DFT results

r2SCAN run on IrOs6 in #62 finished: theoretical E_gap = 0.00 eV